First-principles data

[DFT-HSE06] aluminum nitride (AlN), Re atom occupying an Al lattice site, charge -1, spin 5/2, about C3v symmetry, nucleus: Al with 4 N at 1.85 to 1.90 Å, 3.22 Å from the atom with the most spin, mean of 3 alike: quadrupole coupling eQVzz/h of ²⁷Al = -2.46 MHz, field-gradient asymmetry η = 0.68, net spin on the atom (in its Voronoi cell) = 0.018 electrons, net s spin on the atom (in its PAW sphere) = 0.003 electrons, net p spin on the atom (in its PAW sphere) = 0.004 electrons, net d spin on the atom (in its PAW sphere) = 0.004 electrons